At the PBEsol at r²SCAN's lattice level, a complex of a vacancy on the N sublattice and a Mg substitutional on Si in β-Si3N4 in P6_3/m (charge -1, Cs symmetry, local vibrational mode: the 2nd highest of 2, mostly of atoms other than the defect's Mg) (remark: may lie within the host's longitudinal optical band) shows a harmonic wavenumber of 1163 cm-1.
At the rev-vdW-DF2 with spin-orbit coupling level, a parallel bilayer of WS2 in AbA BcB stacking (under a vertical pressure of 2 GPa, sites lettered from the bottom, anions in capitals) (remark: not checked against measurements) shows a splitting of the top two valence bands at K of 104 meV and a mean electrostatic potential at the upper layer's atoms minus the lower's of -87.9 mV.
According to PBEsol ΔSCF on r²SCAN+rVV10 geometries, a Cl atom (bonded to 3 Cu of the surface; one of 3 alike) of reacted AsCl3 (split into As (on Cu) and 3 × Cl (on Cu)) on clean (111) surface of copper (coverage 1.14 × 10¹⁴ cm⁻²) (remark: its lab check passed, but had no case like this; other products may be lower) has a core-level Cl 2p3/2 binding energy (from the Fermi level, calibrated to one measured line) of 198.39 eV.
According to rev-vdW-DF2, an ordered monolayer of the thiol C8H18S (R-SH → RS* + ½ H2, R = octyl) on bare Ru(0001) (4.54 molecules per nm², 2 per cell) (remark: this kind of calculation missed its lab check) has a monolayer thickness (from the uncoated surface's top atom to the molecules', not counting H) of 10.1 Å.